Computed values

compound, case, theory, LDA decomposition energy (compound minus competing-phase mixture) [meV/atom]
cubic MoPbO₃, compare: mixture, LDA against the same mixture, 66